At the r2SCAN meta-GGA level, Fe substituting for Pd in BaLa2PdO5 in P4/mbm (1 in 4) shows a substitution energy of -0.91 eV.

According to r2SCAN meta-GGA, an As-on-P substitution (site 3 of 7) in Ga₆AlP₇ in #160 (sublattice concentration 1/21) has a computed largest energy gap near the Fermi level of 1.820 eV and a computed occupied-unoccupied gap of 1.820 eV.

At the SevenNet-0 (machine-learned potential) level, a Mn-on-Fe substitution in Sr₂FeGa₃ in #194 (sublattice concentration 1/6) (remark: not the ground state) shows a substitution energy of -0.12 eV.

At the HSE06 hybrid DFT level, Al substituting for Cu in CuPbF6 in P-1 (1 in 4) shows a computed occupied-unoccupied gap of 1.249 eV, a total spin moment per cell of 2 μB and a largest atomic spin magnetic moment of 0.836 μB.